DFT results

SevenNet-0 (machine-learned potential) predicts that monoclinic Co<sub>5</sub>Fe<sub>2</sub> (space group C2/m) has a formation energy of -0.06 eV per atom. MS2 gives tetragonal Hf<sub>3</sub>FeRh<sub>2</sub> (space group P4/mmm) (remark: doubtful: it includes the strain energy of another functional's geometry) a formation energy of -0.70 eV per atom.